Compound & Space group & Functional & Result \\
\hline
Ba$_2$P$_2$Se$_6$ & #14 & r2SCAN+rVV10 shifted to the HSE06 gap & optical absorption edge at 1 μm⁻¹ (direct transitions only) 3.31 eV; calculated optical absorption onset relative to E$_g$ 0.18 eV; optical absorption edge at 10 μm⁻¹ (direct transitions only) 3.44 eV; direct absorption coefficient at 589 nm 0.00 per μm; ideal solar cell efficiency for a 0.5 μm thick absorber with direct absorption only 2.2 % \\
Ta8Nb3 & C2/m & r²SCAN & G 57.6 GPa; Young's modulus 157 GPa; ν 0.37; ρ$_{calc}$ 14.5 g cm⁻³; bulk modulus (K) 195 GPa; A$_U$ 0.01 \\
NaAlSiO$_4$ & #198 & r2SCAN shifted to the HSE06 gap & optical absorption edge at 10 μm⁻¹ (direct transitions only) 7.91 eV; direct absorption coefficient at 589 nm 0.00 per μm; ideal solar cell efficiency for a 0.5 μm thick absorber with direct absorption only 0.0 % \\
BCo3YZn & P6/mmm & r²SCAN & magnetisation μ$_{0M}$ 0.34 T; Fermi-level spin polarization -43 % \\
MgHgBr$_2$ & #166 & r2SCAN + SOC & valence-band spin splitting 0.00 meV; VB spin-splitting coefficient α 0.00 eV Å; SOC-induced conduction-band spin splitting 0.00 meV; linear spin-splitting coefficient of the conduction band 0.00 eV Å \\
ZrTiZn$_6$ & #187 & r²SCAN & small-sphere absorption in water over the 400–700 nm range 16 μm²/μm³; small-sphere absorption in water over the 700–1350 nm range 5.2 μm²/μm³ \\
Pr2Se5U & Pnma & r2SCAN+rVV10 & electron band mass 1.40 m0 \\
La4Rh2Au & I-42d & r²SCAN & electron occupation of the 5d subshell per lanthanum atom 2.1; occupied La 5d band centre relative to E$_F$ -2.07 eV; electron occupation of the 4f subshell per lanthanum atom 0.2; occupied La 4f band centre relative to E$_F$ -2.03 eV; electron occupation of the 4d subshell per rhodium atom 8.3; occupied Rh 4d band centre relative to E$_F$ -2.57 eV \\
SrCaPt$_{10}$ & #47 & r²SCAN & electron occupation of the 5d subshell per platinum atom 9.0; occupied Pt 5d band centre relative to E$_F$ -3.20 eV \\
Ca$_2$AgAl$_4$Si$_3$ & #115 & r²SCAN & unscreened plasma frequency 4.64 eV; root mean square (RMS) electron velocity on the Fermi surface 6.01 ×10⁵ m/s; figure of merit ρ$_{0λ}$ 16.1 ×10⁻¹⁶ Ω m²; minimum plasma energy ħω_p 1.82 eV; ħω_p (max) 5.53 eV; best-axis ρλ 11.8 ×10⁻¹⁶ Ω m² \\
As4CrV & Cm & r²SCAN & mean atomic volume 16.1 Å3/atom \\
Hf$_3$ZrN & #71 & r²SCAN & mean atomic volume 18.6 Å3/atom \\
Ba$_2$Cu$_2$Zn$_{15}$ & #166 & r²SCAN & unscreened plasma frequency 4.11 eV; root mean square (RMS) electron velocity on the Fermi surface 5.27 ×10⁵ m/s; figure of merit ρ$_{0λ}$ 17.0 ×10⁻¹⁶ Ω m²; minimum plasma energy ħω_p 3.74 eV; ħω_p (max) 4.76 eV; best-axis ρλ 13.1 ×10⁻¹⁶ Ω m² \\
Sr$_3$As$_{14}$ & #14 & r2SCAN+rVV10 & mean atoms-in-molecules (AIM) charge on Sr 1.50 e; mean atoms-in-molecules (AIM) charge on As -0.32 e \\
ZnGe14Si17 & Pm & r²SCAN & electron occupation of the 3p subshell per silicon atom 2.8; occupied Si 3p band centre relative to E$_F$ -3.69 eV \\
LiUCl$_5$ & #15 & r2SCAN+U & magnetisation μ$_{0M}$ 0.11 T \\
Zr$_2$CoPTe & #194 & r²SCAN & imaginary part of the interband dielectric function at 3 eV 18; imaginary part of the interband dielectric function at 5 eV 9.9 \\
Rb$_2$B$_2$S$_7$ & #15 & r2SCAN+rVV10 & m$_e$* (14° from a*) 0.40 m0; electron effective mass in a direction tilted 14 degrees from the c axis 5.5 m0; electron mass parallel to the b-axis 13 m0 \\
Sc4Sb2AsS & P2/m & r²SCAN & nearest-neighbour bond length d(Sc–S) 2.72 Å; nearest-neighbour bond length d(Sc–As) 2.73 Å; nearest-neighbour bond length d(Sc–Sb) 2.89 Å \\
GdNbO4 & C2/c & r²SCAN & stiffness matrix element C$_{46}$ 1.2 GPa \\
Sc$_3$Pd$_7$ & #12 & r²SCAN & L* (CIELAB colour) 77; CIELAB red-green coordinate a* -1; CIELAB b* -1; chroma C* 1 \\
KCmCl$_4$ & #2 & r2SCAN+rVV10 & nearest-neighbour distance d(Cm–Cl) 2.66 Å; nearest-neighbour bond length d(K–Cl) 3.10 Å \\
YSc$_2$Mg$_6$ & #191 & r²SCAN & imaginary part of the interband dielectric function at 0.5 eV 60; imaginary part of the interband dielectric function at 0.75 eV 53; imaginary part of the interband dielectric function at 1 eV 35; imaginary part of the interband dielectric function at 1.25 eV 22; imaginary part of the interband dielectric function at 1.5 eV 18; imaginary part of the interband dielectric function at 2 eV 13 \\
La$_4$N$_2$TeSe$_2$ & #12 & r2SCAN+rVV10 & band gap pressure coefficient -46.5 meV/GPa; calculated volume deformation potential of the band gap a$_V$ 1.76 eV; calculated a$_V$ (lowest direct gap) 3.05 eV; bulk modulus (K) 37.8 GPa \\